## monoclinic AgKRbP (P21/m, monoclinic)
HSE06 hybrid DFT results
calculated minimum direct band gap: 1.902 eV
directional harmonic mean hole mass ⟨1/mh*⟩⁻¹: 2.293 m0

## orthorhombic CCl2F3I (Cmce, orthorhombic), +2.4% uniaxial strain along [001]
HSE06+D3(BJ) results
calculated minimum direct band gap: 3.277 eV
directional harmonic mean hole mass ⟨1/mh*⟩⁻¹: 1.348 m0

## tetragonal SnZrSi2O8 (I-4, tetragonal), -1.5% biaxial strain in the (001) plane
MS-B86bl results
calculated minimum direct band gap: 3.382 eV

## ScTlS2O8 (P-3m1)
HSE06 hybrid DFT results
calculated minimum direct band gap: 6.253 eV

## monoclinic C5RuSe5 (C2/c, monoclinic), at 4 GPa
rVV10 results
calculated minimum direct band gap: 0.802 eV

## Heusler Ru2TiSi, -0.5% uniaxial strain along [110]
HSE06 hybrid DFT results
calculated minimum direct band gap: 1.210 eV

## orthorhombic MoTa2O8 (Cmm2, orthorhombic)
WC results
calculated minimum direct band gap: 1.574 eV

## trigonal Ba3As2S8 (P-3m1, trigonal), +1.5% biaxial strain in the (0001) plane, other dimensions held
DD-r²SCANH results
calculated minimum direct band gap: 2.857 eV
50th-percentile optical transition energy: 7.839 eV

## C8H6I4 (P-1), at 1.5 GPa
SCAN results
calculated minimum direct band gap: 2.682 eV

## trigonal ordered RbGeP0.5As0.5 (P3m1, trigonal)
SOGGA11 results
calculated minimum direct band gap: 0.656 eV

## orthorhombic CaLi2PH (Cmcm, orthorhombic)
HSE06 hybrid DFT results
calculated minimum direct band gap: 2.411 eV

## tetragonal Na2SrS2 (I4/mmm, tetragonal)
WC results
calculated minimum direct band gap: 2.216 eV